Simulation summary

| crystal | case | theory | remark | result |
|---|---|---|---|---|
| hydroxylated α-Al2O3(0001), with 15.3 bridging OH per nm² | reaction O-H* + AlCl3 → O-AlCl2* + HCl (first ligand exchange), 1.37 nm² cell | HSE06-D3(BJ)//r2SCAN+rVV10 | r2SCAN+rVV10 missed its lab check on barriers | activation barrier from the adsorbed state 1.16 eV; TS energy vs. separated reactants -2.03 eV; reverse barrier from the adsorbed products 0.35 eV; overall energy barrier including desorption (largest rise from any state to a later one) 1.39 eV |
| diamond cubic Si | complex formed by an In substitutional and interstitial O, charge 0, spin 1/2, about Cs symmetry, nucleus: Si with 1 O at 1.62 Å, 2 Si at 2.30 Å and 1 In at 2.65 Å, with the most spin | hybrid DFT (HSE06) | - | Voronoi spin population of the atom 0.289 electrons; s-orbital spin population in the atom's PAW sphere 0.015 electrons; N_p↑ − N_p↓ in the atom's PAW sphere 0.108 electrons; integrated d spin density inside the atomic PAW sphere 0.005 electrons |
| 3-layer stack of InSe in AbbA BaaB AbbA stacking | sites lettered from the bottom, anions in capitals | rev-vdW-DF2 with spin-orbit coupling | not checked against measurements | CBM weight on layer 2 from the bottom 36 %; CBM weight on layer 3 from the bottom 32 % |
| Si–H bond-breaking reaction of SiH(SiH3)2–H, a cluster model for Si, with F⁻(aq) | 2 further explicit waters, etchant at 1 mol/L, associative path | DLPNO-CCSD(T)/CBS//B3LYP-D4 plus ωB97M-V/SMD solvation | this method missed its lab check | ΔG‡ at 25 °C (maximum rise in G from the reactants or any prior minimum) 118.6 kJ mol⁻¹; log10(k_Eyring/s⁻¹) per bond at 25 °C with 1 mol/L etchant -8.0 |